Relaxed structures from a DFT study of one NO molecule in amorphous SiO2 with one OH group to six Si (modelled as Si36O75H6)

They can include metastable forms, forms that only their symmetry keeps from distorting, and reference structures, such as a clean host or a free molecule. Many lattices were held, and may come from another functional. Learned potentials proposed many of the starting structures, and made any amorphous part.

A cell of the film with one added NO (6 H, 1 N, 76 O and 36 Si atoms, net moment 1 μB), relaxed in r2SCAN+rVV10:
119
Lattice="12.1212 -0.1404 -0.359 -0.1419 11.7578 -0.3131 -0.3611 -0.3112 11.8695" pbc="T T T"
O 9.281 9.655 -0.206
O 7.93 0.84 -0.113
Si 1.919 0.569 0.156
O 10.489 1.434 0.193
Si 7.541 4.33 0.298
O 8.754 3.303 0.559
Si 8.998 1.711 0.734
O 1.8 2.073 0.726
Si 2.183 3.634 0.717
O 7.919 5.848 0.658
O 2.506 11.301 0.872
O 6.292 3.732 1.109
O 3.698 3.697 1.247
O 3.447 7.676 1.16
Si 9.757 9.292 1.293
O 11.374 9.289 1.326
O 1.255 4.583 1.639
O 9.356 7.784 1.713
Si 8.037 6.874 1.904
O 6.825 7.964 1.914
Si 5.029 4.203 1.973
O 5.036 5.806 2.053
O 0.448 7.077 2.205
O 8.929 1.262 2.278
O 9.14 10.385 2.305
Si 2.108 10.934 2.412
Si 3.963 6.933 2.493
Si 0.218 8.607 2.684
O 1.624 9.407 2.659
Si 1.209 5.758 2.753
O 5.808 10.259 2.785
O 1.04 0.184 3.087
O 8.094 5.928 3.212
O 2.707 6.206 3.207
Si 6.133 8.723 3.16
Si 9.321 0.088 3.328
O 5.173 3.591 3.438
O 3.372 11.142 3.366
O 4.726 7.963 3.48
Si 4.929 11.237 3.733
O 5.602 0.999 3.779
O 11.642 8.454 3.788
O 10.821 0.317 3.897
O 0.358 2.545 4.03
O 0.423 5.191 4.033
H 8.014 6.236 4.123
Si 0.23 0.951 4.237
H 7.506 0.697 4.435
O 3.266 2.163 4.435
Si 4.875 2.334 4.372
O 7.137 8.697 4.421
O 8.282 0.13 4.567
Si 0.242 3.879 4.935
H 2.872 1.649 5.154
O 10.859 3.731 5.194
Si 11.161 8.681 5.303
O 5.03 10.851 5.301
O 9.578 9.062 5.397
O 0.927 0.583 5.665
Si 8.042 8.67 5.742
H 5.883 10.751 5.747
O 5.532 2.618 5.815
O 1.34 3.931 6.125
O 7.984 7.121 6.241
O 11.418 7.33 6.15
O -0.053 9.992 6.291
Si 10.4 4.012 6.709
Si 0.44 11.468 6.673
O 8.941 4.71 6.752
O 4.814 5.034 6.789
O 7.369 9.664 6.851
Si 4.907 3.441 7.052
H 5.472 5.59 7.238
O 3.406 2.843 7.306
O 11.502 5.008 7.383
Si 8.465 6.122 7.426
O 11.508 0.269 7.466
O 10.448 2.645 7.563
Si 1.951 3.517 7.557
Si 11.303 6.596 7.587
O 1.783 11.482 7.575
O 9.778 6.763 8.144
Si 11.607 1.709 8.196
O 0.947 2.467 8.271
O 5.879 3.139 8.305
O 7.187 5.942 8.393
Si 7.185 9.766 8.469
O 2.198 4.728 8.614
O 3.549 10.18 8.937
O 0.267 7.29 8.983
O 5.853 8.986 8.984
Si 2.11 10.878 9.034
O 7.022 11.317 8.963
O 8.482 9.035 9.107
H 7.209 5.34 9.156
O 0.923 9.818 9.325
N 8.913 3.213 9.43
O 8.538 2.11 9.504
O 11.384 1.514 9.779
O 9.857 11.042 9.837
Si 5.569 3.09 9.878
Si 4.68 9.596 9.931
Si 0.342 8.505 10.049
Si 2.778 4.636 10.121
O 4.138 3.756 10.175
O 10.949 8.633 10.171
Si 9.582 9.488 10.197
O 5.64 1.55 10.349
O 2.277 0.209 10.563
Si 6.474 0.193 10.628
O 6.723 4.006 10.597
O 3.076 6.109 10.684
O 5.309 10.8 10.831
Si 10.907 0.408 10.858
O 4.013 8.507 10.892
O 1.71 3.888 11.076
O 1.369 8.077 11.221
Si 2.877 7.513 11.448
O 0.038 -0.253 11.842

A cell of the film (6 H, 75 O and 36 Si atoms), relaxed in r2SCAN+rVV10:
117
Lattice="12.1212 -0.1404 -0.359 -0.1419 11.7578 -0.3131 -0.3611 -0.3112 11.8695" pbc="T T T"
O 7.956 0.926 -0.189
O 9.27 9.629 -0.219
O 0.414 0.045 0.005
Si 1.926 0.586 0.181
Si 7.606 4.35 0.183
O 10.505 1.424 0.253
O 7.933 5.884 0.543
O 8.796 3.34 0.583
Si 9.002 1.74 0.736
O 1.766 2.097 0.722
Si 2.216 3.638 0.733
O 6.272 3.8 0.89
O 2.529 11.346 0.912
O 3.456 7.671 1.162
O 3.715 3.626 1.311
Si 9.746 9.285 1.286
O 11.361 9.288 1.333
O 1.275 4.606 1.626
O 9.346 7.779 1.712
Si 8.027 6.859 1.837
Si 5.091 4.185 1.901
O 6.809 7.941 1.887
O 5.019 5.78 2.035
O 0.432 7.082 2.236
O 8.861 1.256 2.265
O 9.114 10.385 2.281
Si 2.103 10.951 2.438
Si 3.955 6.907 2.493
O 1.624 9.416 2.637
Si 0.217 8.62 2.693
Si 1.195 5.755 2.767
O 5.767 10.217 2.781
O 1.026 0.187 3.116
O 8.072 5.854 3.102
Si 6.127 8.688 3.148
O 2.694 6.203 3.219
Si 9.283 0.084 3.31
O 5.417 3.529 3.322
O 3.348 11.144 3.422
O 4.735 7.913 3.49
Si 4.918 11.203 3.75
O 5.607 0.95 3.758
O 11.666 8.505 3.81
O 10.783 0.329 3.869
O 0.39 5.174 4.033
H 7.998 6.133 4.022
O 0.338 2.547 4.054
O 3.31 2.297 4.237
Si 0.193 0.953 4.251
Si 4.933 2.34 4.272
H 7.462 0.656 4.422
O 7.148 8.668 4.396
O 8.253 0.109 4.556
H 2.856 1.873 4.979
Si 0.219 3.878 4.966
O 10.857 3.695 5.275
Si 11.162 8.701 5.321
O 5.052 10.82 5.313
O 9.573 9.057 5.391
O 0.866 0.595 5.689
Si 8.037 8.665 5.729
H 5.91 10.708 5.745
O 5.496 2.6 5.755
O 1.345 3.947 6.131
O 11.431 7.339 6.149
O 7.971 7.131 6.262
O -0.094 10.02 6.353
O 4.742 5.016 6.674
Si 0.395 11.504 6.714
Si 10.38 4.016 6.784
O 8.93 4.733 6.802
O 7.357 9.674 6.824
Si 4.869 3.431 6.982
H 5.367 5.61 7.114
O 3.381 2.817 7.284
O 11.502 5.024 7.41
O 11.468 0.319 7.504
Si 8.463 6.155 7.458
Si 1.94 3.521 7.57
Si 11.313 6.616 7.593
O 10.37 2.694 7.705
O 1.889 -0.228 7.918
O 9.79 6.801 8.149
O 5.884 3.178 8.209
Si 11.561 1.749 8.258
O 0.894 2.519 8.291
O 7.206 5.985 8.447
Si 7.191 9.792 8.445
O 2.248 4.724 8.62
O 3.553 10.222 8.934
O 7.047 11.352 8.919
O 0.283 7.313 8.982
O 5.858 9.027 8.981
Si 2.108 10.91 9.048
O 8.493 9.069 9.08
H 7.233 5.348 9.185
O 0.934 9.839 9.343
O 11.383 1.531 9.844
Si 5.653 3.126 9.793
Si 4.686 9.642 9.93
O 9.86 11.058 9.876
Si 2.862 4.671 10.117
Si 0.352 8.522 10.056
O 4.269 3.865 10.159
O 10.954 8.646 10.168
Si 9.583 9.496 10.192
O 5.653 1.581 10.251
O 6.918 3.944 10.449
O 2.285 0.226 10.59
Si 6.492 0.24 10.573
O 3.108 6.163 10.656
O 5.334 10.854 10.807
Si 10.921 0.407 10.908
O 4.014 8.571 10.913
O 1.828 3.898 11.09
O 1.376 8.093 11.232
Si 2.893 7.546 11.452

A cell of the film with one added NO (6 H, 1 N, 76 O and 36 Si atoms, net moment 1 μB), relaxed in r2SCAN+rVV10:
119
Lattice="11.6697 0.0801 -0.1627 0.0801 11.7104 -0.3259 -0.1618 -0.3244 12.2447" pbc="T T T"
O 9.515 11.696 -0.384
O 7.97 6.929 -0.214
O 1.966 2.787 -0.013
Si 1.935 4.384 0.182
O 1.608 8.587 0.173
Si 1.689 1.23 0.271
O 0.116 0.988 0.372
Si 5.354 2.568 0.476
O 9.616 2.56 0.479
O 4.851 1.039 0.738
O 6.954 2.639 0.658
Si 10.286 1.087 0.776
Si 8.277 7.076 1.36
O 2.399 0.738 1.643
O 4.636 3.521 1.553
O 2.243 4.709 1.736
O 9.694 6.324 1.677
Si 1.296 8.619 1.768
O 4.338 10.605 1.847
Si 3.963 0.456 1.982
O 8.453 8.584 1.968
O 7.018 6.384 2.138
O 0.557 7.211 2.132
O 0.329 9.883 2.061
O 10.291 0.833 2.367
Si 3.676 4.472 2.441
O 4.414 5.877 2.598
O 2.666 8.737 2.628
Si 10.902 6.742 2.701
O 5.288 8.322 2.673
H 0.434 10.442 2.844
Si 4.114 9.398 2.907
Si 5.683 6.783 2.966
O 4.322 1.232 3.332
Si 9.007 8.815 3.492
O 11.248 5.425 3.554
O 10.349 7.922 3.673
O 3.39 3.719 3.832
Si 10.707 1.292 3.855
O 11.066 2.865 3.871
O 9.285 10.345 3.876
Si 3.841 2.293 4.438
O 4.225 9.97 4.425
O 0.381 0.377 4.468
O 5.967 6.545 4.543
O 7.923 8.271 4.543
Si 10.725 4.286 4.552
O 7.052 -0.044 4.909
O 9.518 1.041 4.922
O 9.128 4.389 4.894
Si 8.684 11.439 4.923
O 1.776 6.962 5.1
O 2.588 1.695 5.246
N 2.934 7.043 5.192
O 5.146 2.522 5.336
Si 7.021 7.344 5.476
H 6.352 0.105 5.558
Si 1.45 0.643 5.676
O 2.223 10.948 5.77
Si 3.762 10.428 5.902
O 11.498 4.447 5.969
Si 8.334 4.719 6.28
O 7.885 6.263 6.292
O 7.091 3.743 6.537
O 6.286 8.316 6.505
O 8.885 11 6.478
Si 5.553 3.302 6.677
O 4.603 -0.033 6.765
O 4.568 4.58 6.83
O 0.672 1.309 6.907
O 3.925 9.234 6.986
O 9.365 4.568 7.528
Si 10.989 4.6 7.501
Si 5.156 8.38 7.643
O 11.106 10.304 7.705
Si 9.797 11.258 7.787
O 5.385 2.236 7.887
O 2.371 5.734 7.907
O 1.083 8.128 7.894
Si 3.965 5.477 8.033
O 10.148 1.114 8.12
O 4.657 6.922 8.079
Si 4.769 0.779 8.19
O 11.48 5.97 8.163
Si -0.05 1.69 8.293
O 11.538 3.356 8.356
Si 1.216 6.65 8.566
Si 0.646 9.495 8.655
O 1.929 10.479 8.7
O 3.338 0.908 8.94
O 5.838 9.065 8.924
O 5.769 -0.033 9.147
H 8.162 5.663 9.057
O 9.037 10.966 9.174
O 4.266 4.59 9.339
O 0.791 1.125 9.536
O 7.322 5.788 9.521
Si 2.107 0.202 9.708
Si 5.801 10.393 9.828
O 1.464 6.882 10.153
O 0.211 9.165 10.187
O 7.976 1.395 10.742
O 4.432 10.265 10.657
O 7.078 10.597 10.8
Si 8.312 -0.206 10.877
Si 4.403 4.338 10.906
Si 7.219 5.421 11.089
Si 0.569 7.87 11.111
O 4.76 2.77 11.239
O 2.237 0.086 11.315
H 4.23 10.944 11.313
O 8.06 4.04 11.367
O 10.834 7.266 11.367
O 5.646 5.221 11.467
O 2.982 4.719 11.58
H 10.94 6.37 11.726
Si 8.065 2.525 11.914
H 11.251 4.067 11.885
O 0.308 4.625 12.001

A cell of the film with one added NO (6 H, 1 N, 76 O and 36 Si atoms, net moment 1 μB), relaxed in r2SCAN+rVV10:
119
Lattice="11.6697 0.0801 -0.1627 0.0801 11.7104 -0.3259 -0.1618 -0.3244 12.2447" pbc="T T T"
O 9.518 11.691 -0.384
O 7.971 6.918 -0.198
O 1.96 2.792 -0.026
Si 1.936 4.388 0.174
O 1.602 8.588 0.169
Si 1.687 1.236 0.266
O 0.115 0.99 0.367
Si 5.352 2.564 0.474
O 9.613 2.554 0.482
O 4.848 1.036 0.738
O 6.952 2.632 0.653
Si 10.287 1.083 0.776
Si 8.274 7.068 1.376
O 2.394 0.755 1.644
O 4.635 3.518 1.55
O 2.244 4.711 1.728
O 9.688 6.313 1.699
Si 1.287 8.617 1.764
O 4.317 10.605 1.843
Si 3.955 0.459 1.982
O 8.454 8.581 1.972
O 0.55 7.207 2.122
O 0.321 9.882 2.056
O 7.015 6.383 2.16
O 10.295 0.828 2.367
Si 3.673 4.469 2.438
O 4.413 5.872 2.603
O 2.655 8.731 2.629
Si 10.904 6.742 2.71
O 5.276 8.323 2.653
H 0.42 10.43 2.847
Si 4.102 9.396 2.9
Si 5.672 6.789 2.97
O 4.323 1.226 3.334
Si 9.009 8.816 3.494
O 11.265 5.432 3.569
O 10.353 7.928 3.675
O 3.382 3.71 3.825
Si 10.709 1.294 3.854
O 11.061 2.869 3.861
O 9.282 10.348 3.875
Si 3.842 2.29 4.436
O 4.218 9.952 4.424
O 0.383 0.382 4.47
O 7.926 8.268 4.544
Si 10.729 4.286 4.554
O 5.934 6.582 4.556
O 7.052 -0.039 4.913
O 9.518 1.043 4.921
O 9.132 4.401 4.893
Si 8.685 11.442 4.923
O 2.867 7.03 5.196
N 1.702 7.06 5.175
O 2.594 1.693 5.251
O 5.151 2.524 5.327
Si 7.013 7.357 5.481
H 6.35 0.101 5.562
Si 1.452 0.644 5.678
O 2.223 10.946 5.771
Si 3.762 10.424 5.9
O 11.502 4.428 5.973
Si 8.334 4.723 6.278
O 7.864 6.26 6.289
O 7.1 3.735 6.533
O 6.303 8.34 6.517
O 8.889 11.002 6.477
Si 5.56 3.295 6.672
O 4.604 -0.032 6.75
O 4.573 4.571 6.828
O 0.676 1.313 6.909
O 3.933 9.242 6.994
O 9.366 4.58 7.525
Si 10.99 4.597 7.502
Si 5.162 8.383 7.646
O 11.114 10.3 7.696
Si 9.804 11.254 7.786
O 5.393 2.227 7.88
O 2.383 5.729 7.912
O 1.095 8.127 7.891
Si 3.977 5.472 8.03
O 10.155 1.11 8.124
O 4.667 6.916 8.054
Si 4.777 0.77 8.18
O 11.489 5.968 8.158
Si -0.046 1.69 8.296
O 11.533 3.355 8.364
Si 1.225 6.647 8.563
Si 0.651 9.493 8.651
O 1.934 10.476 8.703
O 3.351 0.898 8.94
O 5.829 9.048 8.945
O 5.782 -0.05 9.125
H 8.161 5.672 9.064
O 9.048 10.958 9.173
O 4.285 4.592 9.338
O 0.804 1.126 9.534
O 7.323 5.794 9.531
Si 2.117 0.198 9.709
Si 5.806 10.391 9.826
O 1.466 6.881 10.151
O 0.208 9.161 10.18
O 7.982 1.39 10.738
O 4.437 10.29 10.659
O 7.084 10.595 10.796
Si 8.319 -0.211 10.875
Si 4.408 4.335 10.906
Si 7.222 5.416 11.097
Si 0.567 7.868 11.107
O 4.758 2.765 11.236
O 2.239 0.088 11.317
H 4.257 10.969 11.322
O 8.064 4.033 11.364
O 10.832 7.263 11.362
O 5.65 5.213 11.477
O 2.985 4.72 11.571
H 10.942 6.367 11.723
H 11.258 4.067 11.847
Si 8.066 2.519 11.912
O 0.31 4.633 11.993

A cell of the film with one added NO (6 H, 1 N, 76 O and 36 Si atoms, net moment 1 μB), relaxed in r2SCAN+rVV10:
119
Lattice="11.6697 0.0801 -0.1627 0.0801 11.7104 -0.3259 -0.1618 -0.3244 12.2447" pbc="T T T"
O 9.515 11.697 -0.378
O 7.942 6.933 -0.219
O 1.967 2.793 -0.02
Si 1.922 4.384 0.204
O 1.649 8.56 0.156
Si 1.678 1.239 0.268
O 0.103 1.012 0.358
Si 5.328 2.571 0.48
O 9.593 2.555 0.522
O 4.819 1.042 0.73
O 6.926 2.629 0.682
Si 10.283 1.084 0.786
Si 8.266 7.078 1.354
O 4.613 3.521 1.56
O 2.372 0.758 1.652
O 9.684 6.324 1.661
Si 1.305 8.604 1.745
O 2.223 4.692 1.762
O 4.296 10.617 1.844
Si 3.936 0.469 1.983
O 8.452 8.588 1.958
O 0.342 9.879 2.005
O 0.554 7.204 2.111
O 7.016 6.391 2.156
O 10.313 0.81 2.372
Si 3.666 4.478 2.455
O 4.404 5.886 2.577
O 5.276 8.338 2.61
O 2.654 8.723 2.643
Si 10.898 6.737 2.68
H 0.425 10.427 2.798
Si 5.662 6.806 2.946
Si 4.101 9.401 2.895
O 4.321 1.242 3.327
O 11.246 5.421 3.535
Si 9.009 8.812 3.482
O 10.353 7.921 3.653
Si 10.729 1.283 3.856
O 11.092 2.856 3.859
O 3.414 3.732 3.856
O 9.29 10.339 3.876
Si 3.853 2.296 4.445
O 4.235 9.941 4.424
O 0.399 0.366 4.471
Si 10.74 4.277 4.535
O 5.887 6.628 4.543
O 7.925 8.256 4.526
O 7.064 -0.047 4.899
O 9.534 1.038 4.918
O 9.143 4.359 4.881
Si 8.696 11.44 4.919
O 2.602 1.691 5.248
O 5.161 2.503 5.345
H 6.369 0.137 5.544
Si 7.007 7.352 5.464
Si 1.467 0.634 5.678
O 2.24 10.937 5.77
Si 3.776 10.41 5.902
O 11.513 4.454 5.95
O 7.834 6.214 6.232
Si 8.344 4.695 6.26
O 7.13 3.688 6.542
O 6.347 8.329 6.541
O 8.895 11.01 6.476
Si 5.583 3.278 6.685
O 4.608 -0.045 6.768
O 4.617 4.569 6.843
O 0.691 1.306 6.905
O 3.956 9.215 6.983
O 9.381 4.601 7.51
Si 11.007 4.613 7.483
Si 5.187 8.376 7.653
O 11.131 10.348 7.714
O 2.41 5.78 7.824
Si 9.805 11.28 7.783
O 5.401 2.219 7.897
O 1.082 8.151 7.859
Si 3.99 5.477 8.023
O 10.152 1.139 8.1
O 11.522 5.975 8.143
O 4.711 6.906 8.072
Si 4.776 0.765 8.193
Si -0.04 1.699 8.283
O 11.552 3.367 8.337
N 9.094 8.128 8.298
Si 1.253 6.672 8.516
Si 0.664 9.51 8.644
O 1.954 10.482 8.703
O 3.35 0.912 8.949
O 5.84 9.051 8.954
O 5.774 -0.05 9.147
H 8.129 5.541 9.061
O 9.048 11.017 9.175
O 4.215 4.6 9.35
O 8.818 8.11 9.429
O 0.797 1.13 9.529
O 7.289 5.693 9.519
Si 2.114 0.209 9.711
Si 5.807 10.389 9.844
O 1.526 6.894 10.104
O 0.232 9.153 10.173
O 4.442 10.278 10.682
O 7.963 1.407 10.769
O 7.09 10.597 10.804
Si 8.314 -0.192 10.885
Si 4.374 4.349 10.916
Si 7.195 5.405 11.105
Si 0.62 7.854 11.083
O 4.74 2.781 11.244
O 2.228 0.089 11.32
O 10.896 7.226 11.332
H 4.264 10.96 11.342
O 8.044 4.042 11.426
O 5.618 5.228 11.479
O 2.961 4.736 11.606
H 11.018 6.325 11.68
Si 8.047 2.522 11.954
H 11.227 4.068 11.957
O 0.289 4.616 12.026

A cell of the film with one added NO (6 H, 1 N, 76 O and 36 Si atoms, net moment 1 μB), relaxed in r2SCAN+rVV10:
119
Lattice="11.6697 0.0801 -0.1627 0.0801 11.7104 -0.3259 -0.1618 -0.3244 12.2447" pbc="T T T"
O 9.511 11.695 -0.372
H 11.368 4.383 -0.272
O 7.926 6.93 -0.185
O 1.953 2.784 0.011
O 1.618 8.558 0.134
Si 1.903 4.377 0.219
Si 1.673 1.229 0.294
O 0.097 1.003 0.383
Si 5.316 2.558 0.475
O 9.583 2.556 0.512
O 4.812 1.026 0.732
O 6.915 2.61 0.661
Si 10.27 1.087 0.794
Si 8.263 7.07 1.386
O 4.607 3.509 1.558
O 2.372 0.745 1.676
O 9.685 6.32 1.677
Si 1.301 8.598 1.729
O 2.226 4.699 1.77
O 4.307 10.601 1.847
Si 3.939 0.453 1.991
O 8.447 8.577 1.996
O 0.345 9.876 2
O 0.556 7.196 2.093
O 7.019 6.374 2.186
O 10.284 0.808 2.379
Si 3.666 4.465 2.462
O 4.411 5.868 2.605
O 5.279 8.321 2.647
O 2.658 8.707 2.615
Si 10.911 6.732 2.682
H 0.414 10.406 2.807
Si 4.098 9.387 2.898
Si 5.667 6.788 2.978
O 4.34 1.227 3.331
O 11.262 5.418 3.536
Si 9.025 8.794 3.514
O 10.385 7.924 3.656
Si 10.704 1.284 3.861
O 11.063 2.857 3.851
O 3.411 3.709 3.857
O 9.29 10.321 3.916
Si 3.852 2.275 4.447
O 4.206 9.937 4.425
O 0.369 0.363 4.485
Si 10.738 4.28 4.536
O 5.904 6.603 4.571
O 7.972 8.2 4.569
O 7.132 11.613 4.592
O 9.507 1.042 4.922
O 9.143 4.399 4.886
Si 8.689 11.435 4.939
O 2.593 1.663 5.23
O 5.152 2.485 5.357
H 6.364 0.189 5.531
Si 7.019 7.324 5.498
Si 1.451 0.624 5.68
O 2.215 10.924 5.778
O 11.534 4.429 5.94
Si 3.758 10.41 5.904
Si 8.353 4.678 6.29
O 7.818 6.195 6.312
O 7.137 3.66 6.529
O 6.35 8.332 6.543
O 8.908 11.036 6.501
Si 5.589 3.265 6.691
O 4.578 -0.036 6.767
O 0.699 1.309 6.915
O 4.623 4.556 6.855
O 3.956 9.22 6.987
O 9.414 4.539 7.502
Si 11.03 4.599 7.473
Si 5.184 8.374 7.649
O 11.174 10.396 7.697
O 2.411 5.772 7.823
O 1.09 8.162 7.843
Si 9.838 11.312 7.794
O 5.408 2.21 7.905
O 9.269 8.261 7.894
Si 3.992 5.471 8.028
O 10.171 1.174 8.129
O 11.515 5.992 8.099
O 4.705 6.904 8.054
Si 4.78 0.757 8.196
Si -0.01 1.714 8.3
O -0.052 3.304 8.511
Si 1.251 6.676 8.495
Si 0.68 9.521 8.633
O 1.982 10.475 8.726
N 8.923 7.919 8.95
O 3.374 0.906 8.986
O 5.844 9.028 8.96
O 5.797 -0.077 9.116
H 7.939 6.281 9.221
O 9.09 11.003 9.183
O 4.225 4.613 9.365
O 0.82 1.126 9.541
O 7.196 5.76 9.57
Si 2.133 0.202 9.738
Si 5.822 10.38 9.832
O 1.509 6.892 10.086
O 0.213 9.151 10.148
O 4.461 10.303 10.68
O 7.969 1.398 10.755
O 7.112 10.579 10.784
Si 8.33 -0.197 10.879
Si 4.351 4.333 10.93
Si 7.154 5.412 11.14
Si 0.596 7.851 11.059
O 4.707 2.759 11.242
O 2.225 0.08 11.347
O 10.866 7.218 11.287
O 8.013 4.041 11.414
H 4.32 10.98 11.355
O 5.591 5.185 11.542
O 2.93 4.721 11.597
H 10.985 6.321 11.645
Si 8.037 2.52 11.937
O 0.268 4.608 12.05

A cell of the film with one added NO (6 H, 1 N, 76 O and 36 Si atoms, net moment 1 μB), relaxed in r2SCAN+rVV10:
119
Lattice="11.6697 0.0801 -0.1627 0.0801 11.7104 -0.3259 -0.1618 -0.3244 12.2447" pbc="T T T"
O 9.544 11.663 -0.367
O 7.966 6.9 -0.164
N 4.317 8.042 -0.201
O 1.973 2.812 -0.045
Si 1.961 4.41 0.149
O 1.547 8.536 0.168
Si 1.68 1.265 0.283
O 0.111 1.017 0.398
Si 5.342 2.567 0.459
O 9.577 2.514 0.571
O 4.846 1.034 0.734
O 6.937 2.648 0.651
Si 10.287 1.063 0.814
Si 8.266 7.06 1.408
O 4.61 3.532 1.516
O 2.393 0.801 1.666
O 2.24 4.758 1.699
O 9.679 6.304 1.732
Si 1.275 8.588 1.77
O 4.288 10.602 1.835
Si 3.949 0.461 1.98
O 8.459 8.578 1.989
O 0.332 9.87 2.058
O 7.011 6.387 2.204
O 0.533 7.189 2.151
O 10.303 0.766 2.398
Si 3.66 4.481 2.422
O 4.415 5.869 2.635
O 2.659 8.687 2.61
Si 10.892 6.726 2.746
O 5.282 8.335 2.699
Si 4.086 9.393 2.893
H 0.41 10.407 2.858
Si 5.664 6.796 3.007
O 4.356 1.221 3.324
Si 9.01 8.816 3.512
O 11.256 5.429 3.619
O 10.352 7.924 3.703
O 11.033 2.854 3.85
O 3.356 3.689 3.787
Si 10.696 1.276 3.873
O 9.287 10.345 3.898
Si 3.846 2.286 4.412
O 4.158 9.965 4.413
O 0.369 0.377 4.511
Si 10.71 4.258 4.567
O 5.916 6.6 4.6
O 7.92 8.269 4.554
O 7.045 -0.063 4.944
O 9.5 1.043 4.939
O 9.116 4.391 4.91
Si 8.68 11.434 4.946
O 2.607 1.673 5.228
O 5.152 2.541 5.301
Si 7.015 7.372 5.508
H 6.338 0.05 5.594
Si 1.453 0.66 5.697
O 2.202 10.962 5.824
Si 3.739 10.425 5.901
O 11.484 4.36 5.991
Si 8.319 4.726 6.292
O 7.874 6.271 6.305
O 7.072 3.759 6.546
O 6.331 8.372 6.548
O 8.902 10.999 6.499
O 4.602 -0.04 6.736
Si 5.535 3.302 6.656
O 4.529 4.564 6.802
O 0.704 1.383 6.915
O 3.926 9.23 6.978
O 9.35 4.561 7.54
Si 10.973 4.574 7.51
Si 5.156 8.39 7.646
O 11.146 10.315 7.691
Si 9.832 11.261 7.793
O 5.367 2.232 7.86
O 2.382 5.737 7.926
O 1.093 8.122 7.898
Si 3.977 5.471 8.02
O 4.686 6.904 8.009
O 10.184 1.117 8.123
O 11.474 5.963 8.125
Si 4.793 0.759 8.164
Si -0.019 1.701 8.315
O 11.526 3.367 8.427
Si 1.206 6.643 8.558
Si 0.654 9.483 8.668
O 1.95 10.442 8.763
O 3.387 0.852 8.962
O 5.773 9.052 8.971
O 5.856 -0.051 9.057
H 8.206 5.639 9.073
O 9.099 10.963 9.19
O 4.323 4.59 9.316
O 0.845 1.12 9.53
O 7.381 5.791 9.554
Si 2.145 0.175 9.743
Si 5.835 10.427 9.801
O 1.382 6.839 10.159
O 0.162 9.129 10.178
O 4.474 10.46 10.65
O 8.013 1.38 10.767
O 7.116 10.585 10.773
Si 8.357 -0.219 10.889
Si 4.446 4.308 10.88
O 4.063 7.522 10.9
Si 7.269 5.387 11.112
Si 0.492 7.835 11.113
O 4.763 2.729 11.205
H -0.039 4.343 11.163
H 4.418 11.131 11.348
O 2.22 0.089 11.352
O 8.123 4.017 11.382
O 10.739 7.271 11.373
O 3.033 4.707 11.549
O 5.702 5.145 11.472
Si 8.082 2.508 11.946
H 10.799 6.448 11.883
O 0.352 4.688 11.978

A cell of the film with one added NO (6 H, 1 N, 76 O and 36 Si atoms, net moment 1 μB), relaxed in r2SCAN+rVV10:
119
Lattice="11.6697 0.0801 -0.1627 0.0801 11.7104 -0.3259 -0.1618 -0.3244 12.2447" pbc="T T T"
O 9.54 11.657 -0.374
H 10.915 6.812 -0.324
O 4.452 8.066 -0.244
O 7.962 6.884 -0.144
O 1.954 2.833 -0.044
Si 1.958 4.429 0.161
O 1.53 8.535 0.179
Si 1.673 1.282 0.275
O 0.107 1.015 0.381
O 9.575 2.512 0.545
Si 5.342 2.572 0.463
O 6.937 2.646 0.645
O 4.842 1.04 0.736
Si 10.284 1.062 0.8
Si 8.265 7.055 1.425
O 4.619 3.537 1.524
O 2.383 0.824 1.662
O 2.255 4.768 1.71
O 9.679 6.298 1.741
Si 1.263 8.591 1.78
O 4.26 10.603 1.814
Si 3.934 0.465 1.973
O 8.464 8.577 1.993
O 0.321 9.872 2.072
O 7.022 6.389 2.246
O 0.523 7.194 2.166
O 10.301 0.775 2.385
Si 3.67 4.481 2.436
O 5.271 8.337 2.644
O 2.648 8.687 2.616
O 4.427 5.866 2.66
Si 10.887 6.722 2.759
Si 4.078 9.393 2.875
H 0.407 10.415 2.868
Si 5.663 6.816 3.019
O 4.352 1.209 3.322
Si 9.013 8.826 3.514
O 11.261 5.424 3.623
O 10.334 7.909 3.724
O 11.046 2.852 3.841
O 3.367 3.683 3.796
Si 10.705 1.274 3.861
O 9.317 10.355 3.884
Si 3.852 2.275 4.414
O 4.177 9.953 4.398
O 0.379 0.371 4.49
Si 10.712 4.25 4.563
O 5.885 6.681 4.622
O 7.905 8.327 4.562
O 7.066 -0.063 4.938
O 9.517 1.046 4.937
O 9.115 4.377 4.9
Si 8.701 11.434 4.94
O 2.611 1.667 5.23
O 5.164 2.518 5.298
Si 7.019 7.414 5.521
H 6.354 0.033 5.585
Si 1.456 0.649 5.685
O 2.209 10.949 5.803
Si 3.747 10.413 5.884
O 11.48 4.354 5.989
Si 8.315 4.736 6.274
O 7.889 6.285 6.264
O 7.055 3.787 6.537
O 8.924 10.989 6.49
O 6.374 8.396 6.606
O 4.607 -0.05 6.716
Si 5.535 3.284 6.654
O 4.489 4.512 6.805
O 0.697 1.367 6.899
O 3.935 9.217 6.959
O 9.34 4.568 7.529
Si 10.963 4.571 7.505
Si 5.15 8.375 7.651
O 11.162 10.306 7.695
Si 9.845 11.248 7.791
O 5.404 2.202 7.855
O 4.691 6.872 7.946
O 1.11 8.112 7.92
Si 3.968 5.447 8.015
O 2.374 5.718 7.958
Si 4.813 0.734 8.149
O 10.193 1.105 8.129
O 11.463 5.96 8.121
Si -0.013 1.696 8.303
O 11.517 3.361 8.415
Si 1.196 6.63 8.577
Si 0.668 9.479 8.679
O 1.964 10.44 8.77
O 5.868 -0.108 9.024
O 3.412 0.84 8.955
O 5.701 9.005 9.023
H 8.191 5.643 9.078
O 9.103 10.95 9.182
O 4.339 4.585 9.318
O 0.869 1.128 9.51
O 7.374 5.814 9.566
Si 2.163 0.178 9.739
Si 5.826 10.406 9.805
O 1.342 6.814 10.182
O 0.168 9.131 10.187
Si 8.435 11.475 10.553
O 4.48 10.502 10.669
O 7.994 1.361 10.758
O 7.122 10.554 10.759
Si 4.442 4.313 10.885
N 3.98 7.558 10.894
Si 7.262 5.386 11.117
Si 0.472 7.836 11.128
O 4.752 2.734 11.212
H -0.056 4.393 11.203
O 2.226 0.112 11.348
O 8.11 4.006 11.357
O 10.708 7.298 11.389
H 4.457 11.182 11.361
O 3.028 4.719 11.549
O 5.696 5.146 11.485
Si 8.074 2.498 11.928
O 0.348 4.721 12.018
